Computed values

removal of one chlorine atom from an isolated GeClI3 molecule to leave GeI3; B2GP-PLYP-D3(BJ)//ωB97X-D3(BJ) (remark: not checked against measurements); dissociation energy at 0 K 3.47 eV
gas-phase dissociation SiMe3(NMe2) → SiMe3 + NMe2; CCSD(T)//ωB97X-D3(BJ) (remark: not checked against measurements); dissociation energy at 0 K 4.12 eV
removal of NH2 from gaseous Nb(NH2)3 to leave Nb(NH2)2; B2GP-PLYP-D3(BJ)//ωB97X-D3(BJ) (remark: not checked against measurements); dissociation energy at 0 K 3.93 eV
the gas-phase dissociation LaH(OMe)2 → La(OMe)2 + H; CCSD(T)//ωB97X-D3(BJ) (remark: not checked against measurements); dissociation energy at 0 K 2.75 eV
removal of PH3 from gaseous GaH(PH3) to leave GaH; B2GP-PLYP-D3(BJ)//ωB97X-D3(BJ) (remark: not checked against measurements); dissociation energy at 0 K 0.26 eV
the gas-phase dissociation BH3(NH3) → BH3 + NH3; CCSD(T)//ωB97X-D3(BJ) (remark: not checked against measurements); dissociation energy at 0 K 1.13 eV
removal of one bromine atom from an isolated SiHCl2Br molecule to leave SiHCl2; PBE0-D3(BJ)//ωB97X-D3(BJ) (remark: not checked against measurements); dissociation energy at 0 K 3.89 eV
gas-phase dissociation ZnMe(CF3) → ZnMe + CF3; CCSD(T)//ωB97X-D3(BJ) (remark: not checked against measurements); dissociation energy at 0 K 3.36 eV
gas-phase dissociation InMe(NHMe) → InMe + NHMe; PBE0-D3(BJ)//ωB97X-D3(BJ) (remark: not checked against measurements); dissociation energy at 0 K 1.28 eV
the gas-phase dissociation SiH3(NEt2) → SiH3 + NEt2; r2SCAN-D4//ωB97X-D3(BJ) (remark: not checked against measurements); dissociation energy at 0 K 3.38 eV
Al(O2CH) → Al + O2CH (gas phase); ωB97M-V//ωB97X-D3(BJ) (remark: not checked against measurements); dissociation energy at 0 K 5.52 eV
removal of CO from gaseous Pt(CO)3(PH3) to leave Pt(CO)2(PH3); B2GP-PLYP-D3(BJ)//ωB97X-D3(BJ) (remark: not checked against measurements); dissociation energy at 0 K 0.83 eV
the gas-phase dissociation AlH(CF3) → AlH + CF3; B2GP-PLYP-D3(BJ)//ωB97X-D3(BJ) (remark: not checked against measurements); dissociation energy at 0 K 1.87 eV
gas-phase dissociation Mg(OH)(OEt) → Mg(OEt) + OH; r2SCAN-D4//ωB97X-D3(BJ) (remark: not checked against measurements); dissociation energy at 0 K 4.43 eV
gas-phase dissociation Mo(NtBu)(NH2)2 → Mo(NtBu)(NH2) + NH2; r2SCAN-D4//ωB97X-D3(BJ) (remark: not checked against measurements; a ground state's spin is unsure); dissociation energy at 0 K 3.20 eV
the gas-phase dissociation CoI2 → CoI + I; ωB97M-V//ωB97X-D3(BJ) (remark: not checked against measurements; includes a large, rough spin-orbit shift); dissociation energy at 0 K 2.74 eV